Computed values

the reaction Hf(CH3O)(MeCp)2(NH)* + H* → Hf(MeCp)2(NH)* + CH3OH* on Hf/N-terminated HfN(100) / optB88-vdW//rev-vdW-DF2 (remark: the same calculation in rev-vdW-DF2 missed its lab check; a much lower path may exist; only an estimate, as no saddle converged) / activation barrier with respect to the separately adsorbed reactants 3.14 eV
m-hafnia, complex formed by substitutional titanium on the hafnium site and lithium in an interstitial position, charge 0, spin 1/2, about C1 symmetry, nucleus: Hf with 7 O at 2.04 to 2.25 Å, 3.37 Å from the atom with the most spin / PBEsol on HSE06 geometries (remark: hardly checked against measurements for such a metal; the isotropic part lacks core polarization) / isotropic hyperfine coupling constant of ¹⁷⁷Hf 8.17 MHz / ¹⁷⁷Hf dipolar HFC A_dip (A∥ = A_iso + 2A_dip) -0.24 MHz
Ru(cyclo[CH2CHCHCHCHCH]) adsorbed on Ru(10-15) precovered with 13.3 O atoms per nm², 1.35 nm² cell / r²SCAN+rVV10//rev-vdW-DF2 (remark: the same calculation in rev-vdW-DF2 missed its lab check on clean surfaces; an adsorbate's ring lies on the surface, and has nearly left its metal; the search may have missed a lower arrangement of the layer; it binds differently on the clean surface) / change in adsorbate binding energy from the clean surface (positive = weakened, negative = strengthened) 1.74 eV
bare α-Al2O3(1-102), ordered monolayer of the phosphonic acid C6H7O3P (R-PO(OH)2 → RPO3H* + H*, R = phenyl, H* on a surface anion), 2.74 molecules per nm², 2 per cell / rev-vdW-DF2 (remark: protons moved, so the layer isn't quite the equation's product) / mean number of surface anchoring bonds 2 per molecule / average O(molecule)–Al(surface) bond distance 1.84 Å
romarchite (stannous oxide), complex formed by substitutional sodium on the tin site and substitutional yttrium on the tin site, charge 0, atom: O with 2 Sn at 2.15 to 2.16 Å, 1 Y at 2.16 Å and 1 Na at 2.34 Å, 2.2 Å from the defect / r²SCAN ΔSCF (remark: such values missed their lab check) / ΔEB(O 1s) relative to the perfect crystal -0.30 eV / initial-state term of ΔEB(O 1s) (defective minus perfect crystal) -0.62 eV / final-state contribution to the O 1s core-level shift relative to the perfect crystal 0.32 eV
Hf at the Σ7 symmetric tilt grain boundary of bcc Mo with boundary plane (321) and tilt axis [-111], substituting for Mo 2.3 Å from the boundary plane, one solute atom per 0.93 nm² / r²SCAN (remark: this method missed its lab check) / E_seg relative to a substitutional site in bulk Mo (negative if bound) -0.29 eV
zinc-blende gallium(III) phosphide, complex formed by substitutional nitrogen on the phosphorus site and hydrogen in an interstitial position, charge 0, spin 1/2, about C3v symmetry, nucleus: H with 1 N at 1.04 Å, part of the defect, 2.12 Å from the atom with the most spin / HSE06 / ¹H isotropic hyperfine coupling constant -32.4 MHz / T(¹H) (A∥ = A_iso + 2T) 24.7 MHz / N↑ − N↓ in the atom's Voronoi cell 0.210 electrons / atomic s spin population ρs (PAW sphere) -0.007 electrons / p-projected spin magnetization within the atom's PAW sphere 0.016 electrons
gas-phase reaction Hf(MeCp)2(CH3)2 + SiH(NH2)3 → HfH(MeCp)2(CH3) + Si(CH3)(NH2)3, second reactant: a molecular model of a hydride on nitride; surface modeled: silicon nitride / r²SCAN-D4//ωB97X-D3(BJ) (remark: not checked against measurements) / enthalpy change from reactants to products at 298 K -20.3 kJ/mol